Calculated properties

* ordered Mg0.5Zn0.5Cl2 (#12): PBE+D3(BJ) lattice constant a 11.92 Å, length of lattice vector b 3.589 Å, length of lattice vector c 6.211 Å, density 2.938 g/cc, mean nearest-neighbour distance 2.480 Å, avg. distance from Zn to its 6 NNs 2.476 Å
* BeHgZn2Te4 (#25), antimony-for-tellurium substitution (next to 2 Be and 2 Hg), 1 out of 16: GGA-PBEsol lattice constant a 4.261 Å, length of lattice vector b 4.224 Å, length of lattice vector c 12.36 Å, mean distance between the dopant and its 4 nearest neighbours 2.582 Å, atomic volume change ΔΩ/Ω_0 -0.380 %
* ordered Mg0.2Zn0.8S (#160), phosphorus-for-sulfur substitution (site 2 of 5), 20% P-doped: r²SCAN lattice constant a 3.794 Å, length of lattice vector c 48.77 Å, mean distance between the dopant and its 4 nearest neighbours 2.482 Å, atomic volume change ΔΩ/Ω_0 0.616 %
* ZrTa2C3 (#164): GGA-PBEsol lattice constant a 3.186 Å, length of lattice vector c 7.824 Å